DFT results

Within ωB97M-V//ωB97X-D3(BJ), gaseous SiCp (name: (cyclopentadienyl)silicon) (remark: a ground state's spin is unsure) is found to have a proportion of C 2p character in the extra electron's orbital at the rearranged anion geometry of 53 %, a proportion of Si 3p character in the extra electron's orbital at the rearranged anion geometry of 38 % and an RMS orbital radius r_rms of the additional electron in the rearranged negative ion of 2.2 Å.